Simulation summary

Compound & Case & Theory & Remark & Result \\
\hline
elementary step AlH(CH3)2* → AlH(CH3)* + CH3* over the Al/Co termination of CoAl(110) after deposition of 14.3 Al atoms per nm² & A = 0.91 nm² & harmonic transition-state theory on RPBE//rev-vdW-DF2 & it may split as it lands & log10 of the forward rate constant in s⁻¹ (200 °C) 11.9; log10 of the forward rate constant in s⁻¹ (300 °C) 12.1; log10 of the forward rate constant in s⁻¹ (400 °C) 12.2 \\
boron nitride & B PKA, h-BN structure, bonded to 3 N, 192-atom cell, 0 K, r2SCAN+rVV10 lattice parameters, PKA direction [-0.46 -0.54 1 -0.4] in four-index notation, 46° off-bond, 1.0 Å impact parameter on the N atom 1.0 Å ahead, individual trajectory, recoil energy 24.8 eV & r2SCAN meta-GGA & not checked against measurements & energy stored in the relaxed damage 13.16 eV \\
N2 adsorbed on the (110) face of molybdenum already covered with 2.3 cyclopentadienyl ligands per square nanometer & A = 1.75 nm² & optB88-vdW//rev-vdW-DF2 & the same calculation in rev-vdW-DF2 missed its lab check on clean surfaces & adsorption energy (negative if bound) -1.52 eV \\
gas-phase reaction of copper N,N'-dimethylacetamidinate, Cu(Me-amd), with atomic oxygen to form Cu(CH3NC(CH2)NCH3) and OH & Me-amd: N,N'-dimethylacetamidinate & transition-state theory with Eckart tunneling on PBE0-D3(BJ)//ωB97X-D3(BJ) & not checked against measurements; in ωB97M-V at 300 °C it's limited by collisions, so only an upper bound; overstated, as the saddle lies below the reactants; the pair may be trapped as a complex & log10 of the rate constant in cm³ molecule⁻¹ s⁻¹ (100 °C, high-pressure limit) -9.2; log10 of the rate constant in cm³ molecule⁻¹ s⁻¹ (200 °C, high-pressure limit) -9.2; log10 of the rate constant in cm³ molecule⁻¹ s⁻¹ (300 °C, high-pressure limit) -9.1; log10 of the rate constant in cm³ molecule⁻¹ s⁻¹ (400 °C, high-pressure limit) -9.1 \\